monoclinic HfO2 (P2_1/c), defect pair of a Mg substitutional on Hf and a C substitutional on O, charge 0, spin 1, on the O site with 3 Hf at a mean 2.08 Å, about C1 symmetry, nucleus: Hf with 6 O at 2.09 to 2.18 Å and 1 C at 2.34 Å, 2.34 Å from the atom with the most spin / DD-PBE0 on HSE06 geometries (remark: the ground state is unsure; the isotropic part lacks core polarization) / ¹⁷⁷Hf isotropic hyperfine parameter a_iso 52.2 MHz / dipolar ¹⁷⁷Hf hyperfine coupling constant T (A∥ = a_iso + 2T) 5.06 MHz
ordered Hf0.5Zr0.5O2 (Pc), defect pair of a Ta substitutional on Hf and a Mg substitutional on Hf, polar orthorhombic phase, Hf and Zr in alternate (001) planes, charge 0, spin 1/2, about C1 symmetry, nucleus: Hf with 7 O at 2.02 to 2.27 Å, 2.27 Å from the atom with the most spin / DD-PBE0 on HSE06 geometries (remark: the isotropic part lacks core polarization) / ¹⁷⁷Hf isotropic hyperfine parameter a_iso -14.9 MHz / dipolar ¹⁷⁷Hf hyperfine coupling constant T (A∥ = a_iso + 2T) -0.78 MHz
tetragonal Hf1 O4 Si1 (I4_1/amd), defect pair of an Y substitutional on Hf and a B substitutional on Si, charge -1, spin 1/2, about Cs symmetry, nucleus: Hf with 8 O at 2.06 to 2.45 Å, 2.2 Å from the atom with the most spin / DD-PBE0 on HSE06 geometries (remark: the isotropic part lacks core polarization) / ¹⁷⁷Hf isotropic hyperfine parameter a_iso -39.8 MHz / dipolar ¹⁷⁷Hf hyperfine coupling constant T (A∥ = a_iso + 2T) 2.97 MHz